Q: What does HSE06-D3(BJ)//r²SCAN+rVV10 give for the reaction O-Al(iBu)2* + H → O-Al(iBu)* + isobutane (ligand's removal by a hydrogen atom; following O-H* + Al(iBu)3 → O-Al(iBu)2* + isobutane; the grafted Al is bonded to one O and one OH of the surface) on SiO2(101) (α-cristobalite, 4.9 single silanols/nm²) (cell area 1.63 nm²) (remark: not checked against measurements; no other adsorption site was searched)?
A: The reactant Ead (negative for exothermic adsorption) is 0.04 eV.

Task: estimate the RPBE//r²SCAN+rVV10 result for the etch step (*Ge)2(*GeBr)GeBr + NH3(g) → (*Ge)2(*GeBr)Ge(NH2) + HBr(g) (NH3 replacing Br) on bromine-passivated Ge(100)-2×1 surface with one bromine atom on each dimer atom (cell area 1.28 nm²) (remark: not checked against measurements).
Answer: initial-state adsorption energy Ead (negative for binding) 0.66 eV, reaction energy from separated reactants to separated products 0.68 eV, reaction energy from separated reactants to adsorbed products 0.75 eV and desorption energy of the gas-phase product -0.07 eV